DFT results

hybrid DFT (HSE06) run on AgSc2CSn [P4/mmm] finished: N(E) within ~0.2 eV of EF = 0.267 states/eV per atom
DFT (r2SCAN) run on Mn3Se4 [Fd-3m] (remark: not the ground state) finished: spin polarization ratio near the Fermi energy = 99.97 %, G_VRH = 16.54 GPa, E_Hill = 45.83 GPa, C11 = 76.76 GPa, C12 = 61.79 GPa, C44 = 27.90 GPa
DFT (r2SCAN) run on CuSn2As3 [Cc] finished: shortest As–neighbor distance in the first coordination shell = 2.364 Å, maximum first-shell bond length around arsenic = 2.668 Å
mBJ run on LiSr2AuO4 [P4/mmm], -2% biaxial strain in the (001) plane finished: electron effective mass m* = 1.31 mₑ
DFT (LDA) run on Xe [Fmmm] finished: energy relative to fcc = 27.38 meV per atom
MS1 run on InAl5P2As4 [P3m1], at 1.5 GPa finished: volume = 23 Å3/atom
DFT (r2SCAN) run on CuHgScTe3 [Cm] (remark: doubtful) finished: electron effective mass m* = 0.84 mₑ
DFT (r2SCAN) run on CdGe2 [R-3m], on the lattice of MgGe2 finished: calculated bandgap = 0.0 eV